formula  symmetry  case  theory  remark  d_min(F–F) [Å]  shortest F–Co distance [Å]  shortest F–Si distance [Å]  d_min(Co–Co) [Å]  shortest Co–Si distance [Å]  d_min(Si–Si) [Å]
Co1 Si2  Fm-3m, No. 225  F randomly substituted for Co, 2.9 per 100 lattice sites, or 9% of the Co sites  DFT (PBEsol)  many defects may have changed form on relaxing; not fully relaxed  4.66  2.80  1.76  3.62  2.18  2.43